Simulation summary

GGA-PBEsol predicts that V3NbO10 (P1, no. 1) (pressure: 6 GPa) has an average volume per atom of 11.7 A^3/atom. rVV10+SOC gives NiMg4STe4 (I-4, no. 82) an average DOS within approximately ±0.2 eV of the Fermi level of 0.533 states/eV per atom, a maximum local spin moment of 1.056 μB and a maximum absolute m_orb over all atomic sites of 0.065 μB.